Computed values

At the transition-state theory on HSE06-D3(BJ)//r2SCAN+rVV10 level, the reaction O-H* + HfCp2Cl2 → O-Hf(C5H5)Cl2* + CpH (HfCp2Cl2 = dichlorobis(cyclopentadienyl)hafnium) at a full inhibitor layer of acetylacetone (enol) (bound by Hacac + OH* → C5H7O2* + H2O; 3.3 per nm²) on a-HfO₂ with a surface OH coverage of 6.7 per nm² (1.19 nm² cell, gas at 10 Pa) (remark: not checked against measurements; from a constrained structure, not a true saddle; one patch of a glass that a learned potential made; the final products' energy is unknown; with estimated vibrations) shows a log10 of the net rate per site in s⁻¹, ignoring competing reactions (150 °C) of -41.6, a log10 of the net rate per site in s⁻¹, ignoring competing reactions (250 °C) of -34.1 and a log10 of the net rate per site in s⁻¹, ignoring competing reactions (350 °C) of -28.9. According to r2SCAN+rVV10//PBE0-D3(BJ), the gas-phase reaction AlH2(hfac) → Al(hfac) + H2 (hfac: hexafluoroacetylacetonate) (remark: not checked against measurements) has a reaction enthalpy at 298 K of 148.4 kJ/mol. At the HSE06 on r2SCAN geometries level, an In atom (neighbours O at 2.07, 2.11, 2.14, 2.17 and 2.20 Å; nearest metal Zn at 3.06 Å; 2.31 Å from the defect) at an O vacancy (charge +2; the missing O was bonded to 2 In, 1 Ga and 1 Zn; nearest metals In at 2.3 Å, Zn at 2.4 Å, In at 2.5 Å, Ga at 2.8 Å and Zn at 3.3 Å) in InGaZnO₄ in the amorphous state (remark: such values missed their lab check, which had only other elements; a learned potential made the glass) shows a quadrupole coupling C_Q of ¹¹⁵In of 166 MHz and a field-gradient asymmetry η of 0.17. According to binary-encounter-Bethe (BEB) theory on Hartree-Fock orbitals with an ωB97M-V threshold, gaseous SnH3(OMe) (name: trihydrido(methoxo)tin) (remark: not checked against measurements) has a total electron-impact ionization cross section at 70 eV of 9.24 Å², a total electron-impact ionization cross section at 100 eV of 8.93 Å², a total electron-impact ionization cross section at 200 eV of 7.02 Å², a total electron-impact ionization cross section at 500 eV of 4.08 Å² and a total electron-impact ionization cross section at 1000 eV of 2.46 Å². According to ωB97M-V//ωB97X-D3(BJ), gaseous Ru(EtCp)Me(CO)⁺ (cation of: carbonyl(ethylcyclopentadienyl)(methyl)ruthenium) has a ground-state spin multiplicity of 2. According to r2SCAN + a Boltzmann size-effect model, Au₂YSi₂ (I4/mmm) ((001) top surface, current along [100], single crystal with fully diffuse surfaces) (remark: not checked against measurements; its bulk resistivity comes from a calculation that missed its lab check) has a thin-film resistivity at 295 K (5 nm thick) of 29.5 μΩ cm, a thin-film resistivity at 295 K (10 nm thick) of 24.5 μΩ cm and a thin-film resistivity at 295 K (20 nm thick) of 21.6 μΩ cm. According to PBE0-D3(BJ)/SMD//B3LYP-D4, the aqueous cleavage of the Si-O bond of Si(OH)3-OPO(OH)2 (a cluster model of phosphosilicate glass) by water (helped by H3PO4) (3 further explicit waters, etchant at 1 mol/L, an alternative to the lowest path found, associative path) (remark: this method missed its lab check) has a Gibbs energy barrier at 25 °C (largest rise from the reactants or any minimum reached first) of 75.4 kJ/mol. At the B2GP-PLYP-D3(BJ)//ωB97X-D3(BJ) level, the gas-phase dissociative electron attachment e⁻ + GeMe3(OMe) → GeMe2(OMe) + CH3⁻ (remark: not checked against measurements) shows a thermochemical threshold energy at 0 K of 3.42 eV. At the DFT (PBEsol) level, KNbO₃ perovskite ((001) film at 0% biaxial strain, space group R3m, pseudocubic axes a ≤ b, single domain at 0 K and fixed strain) (remark: the same calculation in r2SCAN+rVV10 missed its lab check; the cell is polar, so this may be a frozen ferroelectric's response) shows a mean static permittivity of 45.6, a static permittivity normal to the film of 45.1, a static permittivity along a of 45.8, a static permittivity along b of 45.8 and a static permittivity along c of 45.1. According to PBEsol ΔSCF on r2SCAN+rVV10 geometries, a surface Co atom (bonded to 9 Co, and to 2 C of the adsorbate; 0.1 Å above the adsorbate-free surface's top heavy atom) beside intact adsorbed aniline on clean Co(0001) (coverage 1.19 per nm²) (remark: its lab check passed, but had no case like this; about the mean of a spin-split line) has a core-level Co 2p3/2 binding-energy shift (relative to the substrate's own line) of -0.14 eV. According to r2SCAN+rVV10, the band of the O-H stretch of hydrogen-bonded OH bonded to two Al (one mode per cell) at the reacting site after the step O-H* + SiMe2(NMe2)2 → O-SiMe2(NMe2)* + HNMe2 on hydroxylated α-Al₂O₃(0001) with a bridging OH density of 15.3 nm⁻² (1.4 nm² cell) (remark: such values missed their lab check in r2SCAN+rVV10; the product may have lower forms) has a harmonic wavenumber of 3152 cm-1 and a harmonic wavenumber with D in place of H of 2301 cm-1. According to rev-vdW-DF2//r2SCAN+rVV10, the reaction Al(CH3)* + 2 F* → Al vacancy + AlF2(CH3)(g) at a top Al atom (originally bonded to 5 F) on α-AlF₃(112̄0) surface (1.39 nm² cell) (remark: not checked against measurements) has a desorption energy of the etch product of 3.44 eV.